Simulation summary

* wurtzite-kesterite Ag2ZnSiS4: r2SCAN+D3(BJ)-ATM mean electronic relative permittivity 5.806, long-wavelength refractive index (mean over directions) 2.410
* chalcopyrite ZnSiSb2: DFT-PBEsol (remark: doubtful) mean electronic relative permittivity 17.09, long-wavelength refractive index (mean over directions) 4.134
* K2ZrCl2I4 [C2/m]: HLE16 mean electronic relative permittivity 3.169, long-wavelength refractive index (mean over directions) 1.780
* Na2HOBr [P21/m]: r2SCAN+D3(BJ) mean electronic relative permittivity 2.589, long-wavelength refractive index (mean over directions) 1.609